First-principles data

| compound | symmetry | case | functional | remark | result | observed |
|---|---|---|---|---|---|---|
| MgZnCr2O8 | P2 | - | PET-OMat-S (machine-learned potential) | without LO-TO splitting | highest phonon wavenumber at q = 0 (without LO–TO splitting) 822 cm-1 | - |
| NiAs-type NbS | P63/mmc | +3% biaxial strain in the (0001) plane | r2SCAN | - | theoretical bandgap energy 0.00 eV | - |
| trigonal Ga8Se5S3 | P3m1 | - | HSE06@PBE | - | theoretical minimum vertical band gap 1.783 eV | - |
| tetragonal CaCuSnO4 | I4mm | - | PBEsol | - | ΔHf -1.60 eV per atom | - |
| rhombohedral YInGa2O6 | R3 | - | LDA | - | cell volume per atom 11.0 Å³ per atom | - |
| orthorhombic SnSi2N4 | Imma | - | GFN1-xTB (tight binding) | - | bulk modulus K 215 GPa | - |
| cubic W2MnSi | Fm-3m | - | PBEsol | not the ground state | theoretical bandgap energy 0.00 eV | - |
| trigonal Zn3SSe2 | P3m1 | ε_[1-100] = -0.5%, uniaxial | PBEsol | - | static dielectric constant 9.9 | - |
| PdNiGeSi | Pmc21 | +1.2% uniaxial strain along [100] | PBE | - | DOS within ~0.2 eV of EF 0.244 states/eV per atom | - |
| GaAs | Pa-3 | on the lattice of InAs | PBEsol | doubtful | Poisson's ratio (Voigt–Reuss–Hill average) 0.035 | unstrained GaAs (F-43m): Poisson's ratio 0.24 |
| trigonal InYO3 | P3m1 | - | revPBE | - | ΔHf -2.27 eV per atom | - |
| Co2GaSn | P4/mmm | at 3 GPa | PBE | - | ⟨vF⟩ 4.772 10⁵ m/s; maximum site-projected spin moment 0.715 μB | - |